DFT results

1. TiPt$_{14}$Cu intermetallic (P4/mmm): r2SCAN g(E$_F$) 1.14 per eV per atom
2. palladium indium antimonide (Pd$_5$In$_2$Sb) (I4/mmm): r2SCAN g(E$_F$) 0.42 per eV per atom
3. TiAgZn intermetallic (P4/nmm): r2SCAN g(E$_F$) 0.40 per eV per atom
4. MoRu$_2$Zn intermetallic (P4/mmm): r2SCAN g(E$_F$) 0.64 per eV per atom
5. CuFe2Se4 (Fd-3m): r2SCAN g(E$_F$) 0.69 per eV per atom
6. silver palladium oxide (AgPdO$_2$) (Pmmm): r2SCAN g(E$_F$) 0.38 per eV per atom
7. La$_3$Pt$_7$Ga$_4$ intermetallic (C2/m): r2SCAN g(E$_F$) 0.38 per eV per atom
8. indium tin phosphide (InSnP$_{14}$) (Pnma): r2SCAN g(E$_F$) 0.34 per eV per atom
9. BaCa$_3$Pt intermetallic (Pmn2$_1$): r²SCAN+rVV10 g(E$_F$) 0.60 per eV per atom
10. calcium silver tin selenide (CaAg$_2$SnSe$_4$) (Imma): r2SCAN g(E$_F$) 0.41 per eV per atom
11. HoPtAl intermetallic (Pnma): r2SCAN g(E$_F$) 0.42 per eV per atom
12. Zr$_4$InAsN$_2$ (P$\bar{6}$m2): r2SCAN g(E$_F$) 0.37 per eV per atom
13. barium platinum germanide (BaPt$_2$Ge$_2$) (Cmcm): r2SCAN g(E$_F$) 0.27 per eV per atom
14. Ba$_2$Ag$_2$Au$_4$Al intermetallic (I4/mmm): r2SCAN g(E$_F$) 0.33 per eV per atom
15. La$_3$IrPd$_2$Sn$_3$ intermetallic (P$\bar{6}$2m): r2SCAN g(E$_F$) 0.34 per eV per atom
16. scandium nickel copper silicide (Sc$_2$Ni$_3$CuSi$_4$) (P$\bar{4}$m2): r2SCAN g(E$_F$) 0.40 per eV per atom